Computed values

Calculations on the reaction O-H* + Ru(tmm)(CO)3 → O-Ru(CO)3(tmm·H)* (Ru(tmm)(CO)3 = tricarbonyl(trimethylenemethane)ruthenium) at a full inhibitor layer of acetic acid (bound by AcOH + OH* → C2H3O2* + H2O; 0.7 per nm²) on methylated a-SiO2 representing SiOCH, with surface densities of 2.8 nm⁻² for Si-CH3 and 1.4 nm⁻² for OH (1.45 nm² periodic slab, gas held at 10 Pa) with transition-state theory on HSE06-D3(BJ)//r2SCAN+rVV10 (remark: not checked against measurements; one patch of a glass that a learned potential made; the product can fall back, so it assumes a further step that takes 1 s; the slab may have a lower form; with estimated vibrations) yield a log10 of the site-normalized net reaction rate in s⁻¹ at 150 °C, with competing channels neglected of -28.9, a log10 of the site-normalized net reaction rate in s⁻¹ at 250 °C, with competing channels neglected of -26.0 and a log10 of the site-normalized net reaction rate in s⁻¹ at 350 °C, with competing channels neglected of -24.1.

Calculations on the reaction AlMe3 → AlMe2* + Me* (AlMe3 = trimethylaluminium) at a full inhibitor layer of (dimethylamino)trimethylsilane (bound by SiMe3(NMe2) → SiC5H14N* + ½ H2; 1.9 per nm²) on clean Ru(0001) surface (1.57 nm² periodic slab, gas held at 10 Pa) with transition-state theory on optB88-vdW//r2SCAN+rVV10 (remark: not checked against measurements; from a constrained structure, not a true saddle; other bonds change too; the inhibitors move aside, over an unknown barrier; the product can fall back, so it assumes a further step that takes 1 s; the top may be a constrained point on the way into the layer; with estimated vibrations) yield a log10 of the site-normalized net reaction rate in s⁻¹ at 150 °C, with competing channels neglected of 3.3, a log10 of the site-normalized net reaction rate in s⁻¹ at 250 °C, with competing channels neglected of 0.0 and a log10 of the site-normalized net reaction rate in s⁻¹ at 350 °C, with competing channels neglected of -2.3.

Calculations on the reaction Ru(tmm)(CO)3 → Ru(tmm)(CO)2* + CO (Ru(tmm)(CO)3 = tricarbonyl(trimethylenemethane)ruthenium) on amorphous HfO2 surface bearing 6.7 OH groups per nm² (1.19 nm² periodic slab, gas held at 10 Pa) with transition-state theory on rev-vdW-DF2//r2SCAN+rVV10 (remark: this method missed its lab check on sticking probabilities; one patch of a glass that a learned potential made; with estimated vibrations) yield a log10 of the site-normalized net reaction rate in s⁻¹ at 150 °C, with competing channels neglected of -11.8, a log10 of the site-normalized net reaction rate in s⁻¹ at 250 °C, with competing channels neglected of -9.7, a log10 of the site-normalized net reaction rate in s⁻¹ at 350 °C, with competing channels neglected of -8.2 and a log10 of the site-normalized net reaction rate in s⁻¹ at 450 °C, with competing channels neglected of -7.1.

With transition-state theory on r2SCAN+rVV10, we obtain for the reaction OH* + EtOH → OEt* + H2O (EtOH = ethanol) on β-Si3N4(0001) with mixed OH/NH termination (6.0 and 6.0 groups per nm², respectively) (1.50 nm² periodic slab, gas held at 10 Pa) (remark: this method missed its lab check on sticking probabilities; the slab has a lower form) a log10 of the site-normalized net reaction rate in s⁻¹ at 150 °C, with competing channels neglected of -17.0, a log10 of the site-normalized net reaction rate in s⁻¹ at 250 °C, with competing channels neglected of -13.8, a log10 of the site-normalized net reaction rate in s⁻¹ at 350 °C, with competing channels neglected of -11.7 and a log10 of the site-normalized net reaction rate in s⁻¹ at 450 °C, with competing channels neglected of -10.1.

With transition-state theory on r2SCAN+rVV10, we obtain for the reaction [C4H9S]* + ZrCl4 → Cl* + [C4H9S]ZrCl3 at a full inhibitor layer of butanethiol (bound by BuSH → C4H9S* + ½ H2; 5.6 per nm²) on pristine (100) surface of TiN (1.78 nm² periodic slab, gas held at 10 Pa) (remark: not checked against measurements; from a constrained structure, not a true saddle; in the adsorbed product the ligand only bridges to the surface; other bonds change too; the reference layer relaxed to a lower form; the top may be a constrained point on the way into the layer; with estimated vibrations) a log10 of the site-normalized net reaction rate in s⁻¹ at 150 °C, with competing channels neglected of -29.1, a log10 of the site-normalized net reaction rate in s⁻¹ at 250 °C, with competing channels neglected of -23.6 and a log10 of the site-normalized net reaction rate in s⁻¹ at 350 °C, with competing channels neglected of -19.8.

With transition-state theory on HSE06-D3(BJ)//r2SCAN+rVV10, we obtain for the reaction O-H* + GaMe3 → O-GaMe2* + CH4 (GaMe3 = trimethylgallium) at a full inhibitor layer of (dimethylamino)trimethylsilane (bound by SiMe3(NMe2) + H* → SiC3H9* + C2H7N; 2.7 per nm²) on amorphous Al2O3 surface bearing 7.2 OH groups per nm² (1.11 nm² periodic slab, gas held at 10 Pa) (remark: not checked against measurements; one patch of a glass that a learned potential made; the slab has a lower form; with estimated vibrations) a log10 of the site-normalized net reaction rate in s⁻¹ at 150 °C, with competing channels neglected of -6.5, a log10 of the site-normalized net reaction rate in s⁻¹ at 250 °C, with competing channels neglected of -5.7 and a log10 of the site-normalized net reaction rate in s⁻¹ at 350 °C, with competing channels neglected of -5.1.

With transition-state theory on rev-vdW-DF2//r2SCAN+rVV10, we obtain for the reaction HfCp(NMe2)3 → Hf(C5H5)(NMe2)2* + NMe2* (HfCp(NMe2)3 = (cyclopentadienyl)tris(dimethylamido)hafnium) at a full inhibitor layer of butyl(dimethylamino)dimethylsilane (bound by SiMe2(nBu)(NMe2) → SiC8H20N* + ½ H2; 2.0 per nm²), less one molecule per cell, on clean W(110) surface (1.48 nm² periodic slab, gas held at 10 Pa) (remark: not checked against measurements; from a constrained structure, not a true saddle; other bonds change too; the top may be a constrained point on the way into the layer; with estimated vibrations) a log10 of the site-normalized net reaction rate in s⁻¹ at 150 °C, with competing channels neglected of -7.6, a log10 of the site-normalized net reaction rate in s⁻¹ at 250 °C, with competing channels neglected of -7.5 and a log10 of the site-normalized net reaction rate in s⁻¹ at 350 °C, with competing channels neglected of -7.4.

Calculations on the reaction Ru(EtCp)2 → C14H17Ru* + H* (by C-H scission; Ru(EtCp)2 = bis(ethylcyclopentadienyl)ruthenium) at a full inhibitor layer of 1,3-dimethylimidazol-2-ylidene (bound by IMe → C5H7N2* + ½ H2; 3.4 per nm²), less one molecule per cell, on bare Cu(111) (1.48 nm² cell, gas at 10 Pa) with transition-state theory on rev-vdW-DF2//r2SCAN+rVV10 (remark: not checked against measurements; an unconfirmed saddle; assumes that the H is carried off; with estimated vibrations) yield a log10 of the site-normalized net reaction rate in s⁻¹ at 150 °C, with competing channels neglected of -11.8, a log10 of the site-normalized net reaction rate in s⁻¹ at 250 °C, with competing channels neglected of -9.7 and a log10 of the site-normalized net reaction rate in s⁻¹ at 350 °C, with competing channels neglected of -8.2.

Calculations on the reaction Si(OH)(OtBu)3 → Si(OtBu)3* + OH* (Si(OH)(OtBu)3 = tris(tert-butoxy)(hydroxy)silane) on clean Mo(110) surface (1.12 nm² periodic slab, gas held at 10 Pa) with transition-state theory on r2SCAN+rVV10 (remark: this method missed its lab check on sticking probabilities; crowded by its periodic images; the adsorbed molecule has a nearly broken bond; the product can fall back, so it assumes a further step that takes 1 s) yield a log10 of the site-normalized net reaction rate in s⁻¹ at 150 °C, with competing channels neglected of 4.2, a log10 of the site-normalized net reaction rate in s⁻¹ at 250 °C, with competing channels neglected of 4.2, a log10 of the site-normalized net reaction rate in s⁻¹ at 350 °C, with competing channels neglected of 4.1 and a log10 of the site-normalized net reaction rate in s⁻¹ at 450 °C, with competing channels neglected of 3.0.